Simulation summary

Calculations on CdCaCs2Sb2 (P-4m2, No. 115) with PET-OMAD-S (machine-learned potential) yield a bulk modulus K of 18 GPa.
With PBEsol, we obtain for ordered CuInTe1.5S0.5 (C2, No. 5) a bulk modulus K of 56 GPa.
Calculations on In3CrNb2Hf6 (Cmmm, No. 65) with MACE-MPA-0 (machine-learned potential) yield a bulk modulus K of 111 GPa.
Calculations on Cu3Ti (Fm-3m, No. 225) with PBEsol yield a bulk modulus K of 161 GPa.
With PET-MAD-S 1.6 (machine-learned potential), we obtain for TaLiN2 (I-42d, No. 122) a bulk modulus K of 82 GPa.
With HSE06, we obtain for ordered Sc2P0.5As0.5Bi (P2/m, No. 10) a bulk modulus K of 80 GPa.
Calculations on Cr6O (P-31m, No. 162) with PET-OMAD-S (machine-learned potential) yield a bulk modulus K of 260 GPa.
With PBEsol, we obtain for AlNi2Mg (P63/mmc, No. 194) a bulk modulus K of 107 GPa.
Calculations on RhRuMnGe (F-43m, No. 216) with HSE12 yield a bulk modulus K of 218 GPa.
Calculations on SrAg2PbS4 (I-42m) with PBEsol yield a bulk modulus K of 52 GPa.
With PBEsol, we obtain for ordered PbZnS0.5TeSe0.5 (Pm, No. 6) a bulk modulus K of 36 GPa.
Calculations on W3Nb2Al (P4/mmm, No. 123) with HISS yield a bulk modulus K of 246 GPa.